formula; space group; functional; result; expt.
tetragonal Br2Ca2MgO2; I4/mmm, #139; DFT (r2SCAN); "ρ 3.67 g/cc; E_hull (compound itself excluded from the hull) 66 meV atom⁻¹; energy of cohesion 4.73 eV/atom"; -
orthorhombic BiI4O4Y3; Pmm2, #25; DFT (PBEsol); ρ 6.10 g/cc; -
triclinic ordered ReTe0.75Se1.25; P1, #1; r²SCAN+rVV10; "ρ 9.12 g/cc; energy of cohesion 4.74 eV/atom"; -
trigonal AlH2O6P2Rb; P-3m1, #164; DFT (r2SCAN); "ρ 2.72 g/cc; E_hull (compound itself excluded from the hull) 32 meV atom⁻¹; energy of cohesion 4.90 eV/atom"; -
tetragonal Au2Be; I4/mcm, #140; DFT (PBE); "ρ 15.17 g/cc; E_hull (compound itself excluded from the hull) 12 meV atom⁻¹; energy of cohesion 3.40 eV/atom; DOS at EF 0.18 per eV per atom"; -
tetragonal AuCuZr; I4mm, #107; DFT (r2SCAN); "ρ 11.39 g/cc; E_hull (compound itself excluded from the hull) 60 meV atom⁻¹; energy of cohesion 4.70 eV/atom; DOS at EF 0.33 per eV per atom"; -
HoRh2Ge2; I4/mmm; DFT (r2SCAN); "ρ 9.93 g/cc; E_hull (compound itself excluded from the hull) -20 meV atom⁻¹; DOS at EF 0.47 per eV per atom"; -
Gd2Pt6H; R3m; DFT (r2SCAN); "ρ 17.14 g/cc; energy of cohesion 5.84 eV/atom"; -
tetragonal CoFeGe2Lu; I-4m2, #119; DFT (r2SCAN); "ρ 9.10 g/cc; energy of cohesion 4.71 eV/atom; DOS at EF 0.387 per eV per atom"; -
Be2PoTe; P3m1; r²SCAN+rVV10; "ρ 6.22 g/cc; E_hull (compound itself excluded from the hull) 13 meV atom⁻¹; energy of cohesion 3.46 eV/atom"; -
orthorhombic CeIrSb; Pnma, #62; DFT (PBEsol); "ρ 11.78 g/cc; DOS at EF 0.62 per eV per atom"; -
ZnB2O4; R-3; DFT (r2SCAN); "ρ 4.25 g/cc; energy of cohesion 5.87 eV/atom"; ZnB2O4 (phase not stated): density = 4.2 g/cm³ (single crystal)